Calculated properties

hydroxylated cubic bixbyite In2O3(111) (initial bridging OH density 3.4 nm⁻²) at an adsorbed HF coverage of 2.3 nm⁻², 1.78 nm² supercell / r2SCAN+rVV10 (remark: a rebuilt layer, which a real surface needn't reach; from a provisional projection) / mean F-In ICOHP (added F bonded to 1 In) -4.50 eV / mean F-In bond order ICOBI (added F bonded to 1 In) 0.44